{"compound": "silver copper tantalum sulfide (AgCu2TaS4)", "space_group": "P-42m, No. 111", "method": "r²SCAN", "largest component of the Pockels tensor [pm/V]": 0.44, "maximum n³r [pm/V]": 5.69, "maximum electro-optic figure of merit n³r/ε (ε along the field) [pm/V]": 1.08}
{"compound": "calcium niobium oxynitride (CaNbO2N)", "space_group": "Pmc2_1, No. 26", "method": "r²SCAN", "largest component of the Pockels tensor [pm/V]": 35.3, "maximum n³r [pm/V]": 648, "maximum electro-optic figure of merit n³r/ε (ε along the field) [pm/V]": 17.1}
{"compound": "SmCOB (Ca4SmO(BO3)3)", "space_group": "Cm, No. 8", "method": "r²SCAN", "largest component of the Pockels tensor [pm/V]": 2.36, "maximum n³r [pm/V]": 12.7, "maximum electro-optic figure of merit n³r/ε (ε along the field) [pm/V]": 1.19}
{"compound": "ferroelectric orthorhombic hafnium oxide", "method": "r²SCAN", "largest component of the Pockels tensor [pm/V]": 6.53, "maximum n³r [pm/V]": 64.8, "maximum electro-optic figure of merit n³r/ε (ε along the field) [pm/V]": 2.94}
{"compound": "sulvanite-type Cu3TaSe4", "space_group": "P-43m", "method": "r²SCAN", "largest component of the Pockels tensor [pm/V]": 0.79, "maximum n³r [pm/V]": 13.2, "maximum electro-optic figure of merit n³r/ε (ε along the field) [pm/V]": 1.94, "refr. index": 2.562}
{"compound": "magnesium cadmium telluride (Mg3CdTe4)", "space_group": "P-4m2, No. 115", "method": "r²SCAN and r²SCAN+rVV10", "largest component of the Pockels tensor [pm/V]": 2.92, "maximum n³r [pm/V]": 37.4, "maximum electro-optic figure of merit n³r/ε (ε along the field) [pm/V]": 4.75}
{"compound": "TlNO2", "space_group": "P3121", "method": "r²SCAN", "largest component of the Pockels tensor [pm/V]": 3.43, "maximum n³r [pm/V]": 28.6, "maximum electro-optic figure of merit n³r/ε (ε along the field) [pm/V]": 1.51}
{"compound": "SrSn3Se4", "space_group": "Pm", "method": "r²SCAN and r²SCAN+rVV10", "largest component of the Pockels tensor [pm/V]": 13.6, "maximum n³r [pm/V]": 544, "maximum electro-optic figure of merit n³r/ε (ε along the field) [pm/V]": 12.7}
{"compound": "Sb6O5F8", "space_group": "P1, No. 1", "method": "r²SCAN and r²SCAN+rVV10", "largest component of the Pockels tensor [pm/V]": 15.0, "maximum n³r [pm/V]": 97.3, "maximum electro-optic figure of merit n³r/ε (ε along the field) [pm/V]": 5.39}
{"compound": "Tl3TaS4", "space_group": "I-43m", "method": "r²SCAN and r²SCAN+rVV10", "largest component of the Pockels tensor [pm/V]": 0.23, "maximum n³r [pm/V]": 3.71, "maximum electro-optic figure of merit n³r/ε (ε along the field) [pm/V]": 0.22, "refr. index": 2.526}
{"compound": "silver magnesium indium telluride (AgMg2InTe4)", "space_group": "I-42m, No. 121", "method": "r²SCAN and r²SCAN+rVV10", "largest component of the Pockels tensor [pm/V]": 4.63, "maximum n³r [pm/V]": 80.1, "maximum electro-optic figure of merit n³r/ε (ε along the field) [pm/V]": 8.93}
{"compound": "magnesium zinc oxide (Mg3ZnO4)", "space_group": "P-43m, No. 215", "method": "r²SCAN", "largest component of the Pockels tensor [pm/V]": 1.99, "maximum n³r [pm/V]": 11.0, "maximum electro-optic figure of merit n³r/ε (ε along the field) [pm/V]": 1.75, "refr. index": 1.767}
{"compound": "NaGaSiO4", "space_group": "P6_3, No. 173", "method": "r²SCAN", "largest component of the Pockels tensor [pm/V]": 0.79, "maximum n³r [pm/V]": 3.17, "maximum electro-optic figure of merit n³r/ε (ε along the field) [pm/V]": 0.47}
{"compound": "LaYO2(CN2)", "space_group": "P3m1, No. 156", "method": "r²SCAN", "largest component of the Pockels tensor [pm/V]": 1.47, "maximum n³r [pm/V]": 10.9, "maximum electro-optic figure of merit n³r/ε (ε along the field) [pm/V]": 0.91}
{"compound": "BaSi2O2N2", "space_group": "Cmc2_1, No. 36", "method": "r²SCAN", "largest component of the Pockels tensor [pm/V]": 1.44, "maximum n³r [pm/V]": 9.93, "maximum electro-optic figure of merit n³r/ε (ε along the field) [pm/V]": 0.69}
{"compound": "Y2Ge2O7", "space_group": "P43212", "method": "r²SCAN", "largest component of the Pockels tensor [pm/V]": 0.03, "maximum n³r [pm/V]": 0.21, "maximum electro-optic figure of merit n³r/ε (ε along the field) [pm/V]": 0.02}